Computed values

Compound & Space group & Case & Method & Remark & Result \\
\hline
ordered BeTe$_{0.6}$Se$_{0.4}$ & C2, monoclinic & Li$_\text{Be}$ center & r2SCAN, against HSE06's band edges & - & E$_A$ − E$_V$ of the dopant 0.38 eV; deepest defect level measured from the nearest band edge 0.38 eV \\
RbSmSe2 & R-3m & As on Se's site & r2SCAN+rVV10, against HSE06's band edges & 4f levels left out & E$_A$ − E$_V$ of the dopant 1.13 eV \\
AgGa$_5$S$_8$ & F-43m, cubic & P$_\text{S}$ center & a hydrogen-like model (on r2SCAN's band mass) & a hydrogen-like estimate & E$_A$ − E$_V$ of the dopant 0.05 eV; deepest defect level measured from the nearest band edge 0.05 eV \\